Computed values

## clean, symmetrically dimerized (2×1) diamond(100) surface, C atom (in C5H7O2; bonded to H and 2 C, and to C of the surface) of reacted acetylacetone (enol) (split into C5H7O2 (on C) and H (on C)), coverage 0.99 per nm²
PBEsol ΔSCF on r2SCAN+rVV10 geometries results
remark: not checked against measurements; other products may be lower
ΔEB(C 1s) relative to gas-phase acacH (C bonded to H and 2 C): 0.26 eV

## WC (P-6m2), dissolved Os, rich limits set by the pure elements or spontaneous vacancies, ignoring other compounds
optB86b-vdW on r2SCAN geometries results
remark: the same calculation in r2SCAN missed its lab check; this route is in doubt
W-rich equilibrium activation enthalpy of diffusion via V_C, with its most stable site as the zero of energy: 11.40 eV
equilibrium activation energy Q for diffusion via C vacancies in the C-rich limit, measured from its lowest-energy site: 12.87 eV

## V_O defect in the interface region of HfSiO4 on Si(001), 0.7 Å into the amorphous HfSiO4 from interface 2, the lower (001) face of Si against HfSiO4, at a site bonded to 2 Hf + 1 Si, Fermi level at the VBM of Si, against O2 molecules
DFT (r2SCAN) results
remark: one site in one model; not converged with the cell's size; a lower structure may be missing; not checked against measurements
E_f (q = +2): 5.88 eV

## MgO (Fm-3m), Ni_Mg defect, in its lowest form at each charge
hybrid DFT (HSE06) results
remark: the supercell may bias an open shell's anisotropy; not checked against measurements
lowest eigenvalue of the elastic dipole tensor in charge state -1, with the Fermi level at the VBM (positive for lattice expansion): 1.6 eV
median eigenvalue of Pij for q = -1 and EF = Ev (positive = lattice expansion): 4.3 eV
largest principal elastic dipole component, q = -1, Fermi level referenced to and set at the VBM (positive sign for lattice dilation): 7.1 eV